Q: What does PBEsol give for a (100) film of K2CdGeSe4 (about 8 Å thick (on the ordered crystal's own axes))?
A: The lattice constant a is 7.536 Å, the lattice constant b is 8.438 Å, the mean distance to the nearest neighbour is 2.601 Å and the height between the outermost atoms is 6.369 Å.

Q: What does HSE06 give for a film with its surfaces parallel to the (110) planes of Zr₅In₃ (about 8 Å thick ({101} on the underlying tetragonal axes))?
A: The calculated band gap is 0.00 eV.